NaBrF [I4/mmm]
functional: PBE
calculated min. direct gap: 1.194 eV

orthorhombic HfSn₃F₁₀ [#47]
functional: AM05
calculated min. direct gap: 2.376 eV